- InPuSn₂Br₈ in P1̄: r2SCAN+U average QTAIM charge of In 0.77 e, average QTAIM charge of Pu 1.95 e, average QTAIM charge of Sn 1.21 e, average QTAIM charge of Br -0.64 e
- BaLaAg₃ in Cmcm: r²SCAN average QTAIM charge of Ba 1.25 e, average QTAIM charge of La 1.24 e, average QTAIM charge of Ag -0.83 e